DFT results

| Crystal | Symmetry | Theory | Elastic modulus C13 [GPa] | Elastic modulus C33 [GPa] | Elastic modulus C44 [GPa] | Poisson's ratio νH in the Hill approximation |
|---|---|---|---|---|---|---|
| MoSeTe | R3m, rhombohedral | PBE+D3(BJ) | 20.86 | 60.77 | 23.89 | 0.216 |